Calculated properties

Within r2SCAN meta-GGA, YTi2Rh3 (space group P4/mmm) is found to have a density of states within about 0.2 eV of the Fermi level of 0.592 states/eV per atom.
the Sc₃Pt₂Al (100) surface (space group Immm, orthorhombic) (film 3.5 angstroms in thickness) was studied in r²SCAN+SOC, where its density of states within about 0.2 eV of the Fermi level equals 0.831 states/eV per atom.
NbNi (space group P4/mmm, tetragonal) was studied in r2SCAN meta-GGA, where its density of states within about 0.2 eV of the Fermi level equals 0.885 states/eV per atom and its mean Fermi velocity equals 4.547 10⁵ m/s.
Within optB88-vdW, the BaLa₂Pt (112̄0) surface (space group R3̄m, rhombohedral) (film 8.4 angstroms in thickness) is found to have a density of states within about 0.2 eV of the Fermi level of 1.591 states/eV per atom.
Within vdW-DF2, Mg₂Pd₄In₃ (space group P3̄m1, trigonal) is found to have a density of states within about 0.2 eV of the Fermi level of 0.378 states/eV per atom.
the Sc₃Ir₂Zn (101) surface (space group P4/mmm, tetragonal) (film 6.1 angstroms in thickness) was studied in HSE06 hybrid DFT (remark: doubtful), where its density of states within about 0.2 eV of the Fermi level equals 0.626 states/eV per atom.
Within OFR2, PtSbSe (space group Pmn2₁, orthorhombic) is found to have a density of states within about 0.2 eV of the Fermi level of 0.504 states/eV per atom.
Within r2SCAN meta-GGA, the BaIrGa₂ (101̄0) surface (space group P6₃/mmc, hexagonal) (film 3.7 angstroms in thickness) is found to have a density of states within about 0.2 eV of the Fermi level of 0.690 states/eV per atom.
the Mg₄Pt₅Al (110) surface (space group P4/mmm, tetragonal) (film 8.3 angstroms in thickness) was studied in r²SCAN+SOC, where its density of states within about 0.2 eV of the Fermi level equals 0.341 states/eV per atom.
the Pt₃In₈Ga (111) surface (space group Pm3̄m, cubic) (film 11.1 angstroms in thickness) was studied in HSE06 hybrid DFT (remark: doubtful), where its density of states within about 0.2 eV of the Fermi level equals 0.366 states/eV per atom.
Within r²SCAN+D3(BJ), Y2Pt4InGa (space group P-3m1) is found to have a density of states within about 0.2 eV of the Fermi level of 0.491 states/eV per atom.
IrAuSn4 (space group P4/mmm) was studied in DFT (PBEsol), where its density of states within about 0.2 eV of the Fermi level equals 0.378 states/eV per atom.
the YFeCrSi₂ (100) surface (space group I4̄m2, tetragonal) (film 7.7 angstroms in thickness) was studied in WC, where its density of states within about 0.2 eV of the Fermi level equals 0.658 states/eV per atom, its spin polarisation near the Fermi level equals -10.50 % and its largest spin moment on one atom equals 2.896 μB.
Cr₄ZnC₂P (space group P6̄m2, hexagonal) was studied in DFT-LDA, where its density of states within about 0.2 eV of the Fermi level equals 0.773 states/eV per atom.
V₅Se₂S₂ (space group C2/m, monoclinic) was studied in r²SCAN+D3(BJ), where its density of states within about 0.2 eV of the Fermi level equals 0.645 states/eV per atom.
Within HSE06 hybrid DFT, the L12 NbRh₃ (311) surface (film 4.6 angstroms in thickness) is found to have a density of states within about 0.2 eV of the Fermi level of 0.603 states/eV per atom.